Simulation summary

Task: estimate the PBEsol on HSE06 geometries result for the vacancy-vacancy pair (V$_{\mathrm{O}}$–V$_{\mathrm{O}}$) in monoclinic zirconium oxide (charge +1, spin 1/2, on the O site with 4 Zr at a mean 2.21 Å and the O site with 3 Zr at a mean 2.09 Å, about C1 symmetry, nucleus: Zr with 7 O at 2.05 to 2.28 Å, 6.3 Å from the atom with the most spin) (remark: hardly checked against measurements for such a metal; much of the isotropic part may be the PAW potential's error; the isotropic part is numerically unsure by about 3 MHz; the orbital term is left out, and may be large; the isotropic part lacks core polarization).
Answer: isotropic component of the ⁹¹Zr hyperfine tensor -7.47 MHz